When tetragonal ScZn$_{4}$ in I4/mmm, #139 is calculated with DFT (r2SCAN), the λ at the reflectance dip is 520 nm and the reflectivity at the dip is 45 %.
We ran r²SCAN+U on Na2NpGeO6 in P42/m and found that its E$_{hull}$ is 0.0 meV per atom and its mass density is 5.44 g/cm3.
We ran DFT (r2SCAN) on SrLa2Ni in R3m and found that its unscreened Drude plasma energy is 2.38 eV, its smallest principal value of unscreened ħω_p is 2.07 eV, its first (lowest) plasmon energy is 9.13 eV, its plasmonic quality factor −ε$_{1}$/ε$_{2}$ at 633 nm is 0.45, its solar absorptance α$_{s}$ (opaque) is 43 % and its visible light transmission (VLT) through a 10 nm film is 40 %.
We ran DFT (r2SCAN) on Np-237 Mossbauer data on U3Np2PuN6 in C2/m, monoclinic and found that its Np Mössbauer isomer shift with respect to NpAl$_{2}$ is 2 mm/s.
We ran r²SCAN shifted to the HSE06 gap on monoclinic Na$_{2}$La(CO$_{3}$)(PO$_{4}$) in P2$_{1}$/m, #11 and found that its refractive index along the b axis at 589 nm is 1.55, its 589 nm index of refraction with vibration direction approximately normal to (100) is 1.60 and its refractive index at 8° from [001] at a wavelength of 589 nm is 1.63.
When monoclinic C$_{9}$H$_{7}$Br$_{2}$NO$_{2}$ in Cc, #9 is calculated with r²SCAN+rVV10, the conduction-band density-of-states effective mass is 5.2 m_0, the effective density of states in the conduction band at 300 K is 3e+20 cm^-3, the gap to the next-higher conduction band is 0.00 eV, the hole effective mass is 4.8 m_0, the density-of-states mass m$_{d}$* for holes is 6.6 m_0 and the valence-band effective DOS at 300 K is 4.3e+20 cm^-3.
When orthorhombic CaMg$_{14}$CrO$_{16}$ in Pmmm, #47 is calculated with r²SCAN+U, the total magnetic moment per atom is 0.1 Bohr magnetons per atom.
When C12H8ClNO5S in P-1 is calculated with hybrid DFT (HSE06), the computed E$_{g}$^dir is 3.22 eV and the computed fundamental gap including spin–orbit effects is 3.22 eV.